GaN (space group P63mc) doped with 1.2×10²¹ cm⁻³ Sc (2.78% of the Ga sublattice), periodic impurity array (q = 0), undoped r2SCAN latt. params., site sym. 3m by r²SCAN (remark: not checked against measurements) => mean NN distance d_NN of Sc 2.055 Å, shortest Sc nearest-neighbor distance 2.050 Å, maximum Sc–ligand bond length 2.071 Å, displacement of the Sc atom from its ideal lattice site 0.03 Å, mean bond distance between the atom to be replaced and its first neighbours in the perfect host crystal 1.948 Å